formula & symmetry & system & theory & remark & result & experimental value \\
\hline
TaCoAl$_2$(110) surface & P4/mmm & 8.0 Å film & HSE & - & density of states within about 0.2 eV of the Fermi level 0.315 states/eV per atom; spin polarisation near the Fermi level 5.12 %; largest spin moment on one atom 1.633 μB & - \\
Ga$_6$Al$_2$N$_3$As$_5$ & P1 & - & HSE & - & theoretical gap between filled and empty levels 0.116 eV & - \\
cotunnite PbCl2 & Pnma & (001) surface, 14.9 Å film & r²SCAN & - & ionization potential 7.40 eV & - \\
fcc Ir & Fm-3m & Mo substituting for Ir, 1 in 27 & HSEsol & - & density of states within about 0.4 eV of the Fermi level 0.573 states/eV per atom & - \\
La$_2$Pt$_3$InSi$_4$ & C222 & Ge$_\text{Si}$ center (site 3 of 3), 1 in 12 & HSE & - & density of states within about 0.4 eV of the Fermi level 0.255 states/eV per atom & - \\
BaPtBi$_3$ & Pmn2$_1$ & - & r²SCAN & - & density of states within about 0.2 eV of the Fermi level 0.458 states/eV per atom & - \\
Y$_2$Cr$_3$Al & R$\bar{3}$m & - & GGA-PBEsol & - & density of states within about 0.4 eV of the Fermi level 1.367 states/eV per atom & - \\
AgSbSe$_3$ & C2/m & - & PET-OMat-S (machine-learned potential) & without LO-TO splitting & highest zone-center phonon frequency 262 cm⁻¹ & - \\
Rb & I4/mmm & (001) surface, 21.3 Å film & r²SCAN & - & work function 2.06 eV & Rb (Im-3m): work function = 2.2 eV (polycrystal, preferred literature value) \\
Ta3B2 & P4/mbm & Zr substituting for Ta (12-fold site), 1 in 24 & r²SCAN+SOC & - & substitution energy 1.12 eV & - \\
Zr$_4$VCN$_4$ & I4mm & - & r²SCAN+rVV10 & - & net magnetic moment 0.21 μB per atom & - \\
CoAuCu$_4$Sn$_6$ & P$\bar{3}$m1 & - & GGA-PBEsol & - & volume 18.5 Å³ per atom & - \\
Cu4CrSe4 & I-42m & neutral Cu-on-Cr antisite, 36-atom cell, from the pure elements & SevenNet-l3i5 (machine-learned potential) & - & formation energy 0.65 eV & - \\
Hf2ZrN4 & Cmcm & neutral N vacancy (next to 3 Hf and 2 Zr), 42-atom cell & r²SCAN & doubtful & net spin moment of the cell 0.000 μB; largest spin moment on one atom 0.000 μB & - \\
Ca3MgO4 & Cmmm & Ga substituting for Mg, 1 in 4 & r²SCAN & - & net spin moment of the cell 1 μB; largest spin moment on one atom 0.203 μB & - \\
Sr2Ag2ZrS5 & C2/m & (010) surface, 7.7 Å film & TPSS & - & ionization potential 5.41 eV & - \\
CsRbAuP(010) surface & Ama2 & 19.0 Å film & HSE & - & ionization potential 1.99 eV & - \\
barium metaniobate & C2/m & neutral Cu$_\text{i}$ center, 27-atom cell, from the pure elements & r²SCAN & - & formation energy 2.53 eV & - \\
Cs$_2$PoI$_6$ & Fm$\bar{3}$m & Ta$_\text{Po}$ center, 1 in 4 & DD-r²SCANH & - & net spin moment of the cell 1 μB; largest spin moment on one atom 0.748 μB & - \\
Rh$_5$Al & Cmmm & In$_\text{Al}$ center, 1 in 6 & HSE & - & substitution energy 1.53 eV & - \\
MgSc$_2$Ni & P4/mmm & neutral v$_\text{Sc}$ center, 32-atom cell & r²SCAN+rVV10 & - & density of states within about 0.4 eV of the Fermi level 0.675 states/eV per atom & - \\
NbNi$_2$ & - & (001) film, about 11 Å thick (on the ordered crystal's own axes) & HSE & - & density of states within about 0.2 eV of the Fermi level 0.434 states/eV per atom & - \\
HfTi$_2$Se(010) surface & Cmcm & 14.6 Å film & r²SCAN+SOC & - & density of states within about 0.2 eV of the Fermi level 0.883 states/eV per atom & - \\
Mn$_2$Ir$_2$Co$_2$GaSi & P$\bar{4}$m2 & Sn$_\text{Ga}$ center, 1 in 4 & r²SCAN+rVV10 & - & density of states within about 0.4 eV of the Fermi level 0.352 states/eV per atom; spin polarisation near the Fermi level 60.87 %; net spin moment of the cell 37.42 μB; largest spin moment on one atom 3.575 μB & - \\